Simulation summary

r²SCAN gives NaP5 [Pnma, #62] a bulk over shear modulus of 1.82, a longitudinal sound speed of 5.48 km/s, a transverse sound speed of 3.09 km/s, a mean sound speed of 3.43 km/s, a Debye temperature of 370 K and a minimum lattice thermal conductivity of 0.85 W/(m K).